Simulation summary

According to DFT-r2SCAN, the (100) face of wurtzite-derived Mg2N3Sb (thickness t = 10.3 Å) has an electron affinity of 3.1 eV.
According to HISS, BeCdSe2 in Pna21 has a computed smallest direct gap of 3.258 eV.
At the MACE-MPA-0 (machine-learned potential) level, tetragonal MnTa4 in I4/m, no. 87 shows a bulk modulus of 237 GPa.
At the TPSS level, tetragonal Hg2In3Li3Se8 in P-4, no. 81 (remark: doubtful: it includes the strain energy of another functional's geometry) shows a formation energy of -0.7 eV/atom.
According to DFT-PBEsol, a two-dimensional crystal of AlGaSe3 has an ionization energy of 6.2 eV.
According to DFT (LDA), Zn substituting for Pt in PtTe in R-3m (1 in 14) has a density of states within about 0.4 eV of the Fermi level of 0.465 states/eV per atom.
According to optB88-vdW, the point defect Be_{Nb}× in tetragonal Be12Nb in I4/mmm, no. 139 (52-atom supercell) has a density of states within about 0.4 eV of the Fermi level of 0.179 states/eV per atom.
At the DFT-HSE06 level, the point defect Pb_{V} in tetragonal rutile vanadium dioxide (1 out of 8) shows a net spin moment of the cell of 7 μB and a largest spin moment on one atom of 0.954 μB.
At the DFT-r2SCAN level, the point defect V_{Ga}× (site 2 of 5) in monoclinic Ga5InP6 in Pm, no. 6 (24-atom supercell) shows a mean outward shift of the defect site's first shell of neighbours of -0.027 Å and a largest shift of a host atom of 0.202 Å.
According to PBEsol+U, the point defect Pb_{V} in tetragonal MnO4V2 in I4_1/amd, no. 141 (1 out of 8) (remark: not the ground state; doubtful: the cells may differ in a second way, such as a distortion that only some of them made, so their differences needn't come from the stated change) has a density of states within about 0.4 eV of the Fermi level of 0.205 states/eV per atom.
According to DFT-PBEsol, the point defect Ga_{Al} (next to 2 Al and 6 Au) in monoclinic Al3Au7La2 in P2/m, no. 10 (1 out of 6) has a density of states within about 0.4 eV of the Fermi level of 0.459 states/eV per atom.
According to DFT-r2SCAN, the point defect Cr_{V} in B2 RuV (doped with 12.5% chromium) has a density of states within about 0.4 eV of the Fermi level of 0.969 states/eV per atom, a spin polarisation near the Fermi level of 58.39 %, a net spin moment of the cell of 7.929 μB and a largest spin moment on one atom of 3.071 μB.
At the WC level, the (100) face of triclinic Pd13Si2 in P-1, no. 2 (thickness t = 9.7 Å) (remark: doubtful: it includes the strain energy of another functional's geometry) shows a surface energy of 2.0 J/m2.
At the DFT-r2SCAN level, tetragonal C2Hf4N5Zr3 in I4mm, no. 107 shows a formation energy of -1.7 eV/atom.
Measurements on CdSiP2 (I-42d) find a formation enthalpy of -108.8 kJ/mol, or -0.2819 eV/atom. At the DFT-r2SCAN level, CdSiP2 in I-42d shows a formation energy of -0.3 eV/atom.
According to DFT-PBEsol, the point defect H_{i}× in rhombohedral C2N2Nb3Ti in R3m, no. 160 (32-atom supercell, elemental reference states) has a formation energy of 1.5 eV.